Calculated properties

Crystal & Space group & Case & Theory & Strain energy E$_{s}$ [meV atom⁻¹] & Average of the two in-plane principal stresses (tension taken as positive) [GPa] \\
\hline
thorium diantimonide (ThSb$_{2}$) & P4/nmm, no. 129 & (110) in-plane biaxial strain of +0.75% & PET-OMat-S (machine-learned potential) & 1.509 & 1.089 \\
BST 50/50 (BaSrTi$_{2}$O$_{6}$) & Fm-3m, no. 225 & (111) in-plane biaxial strain of -1.5% & rigid-ion Morse (force field) & 6.888 & -6.066 \\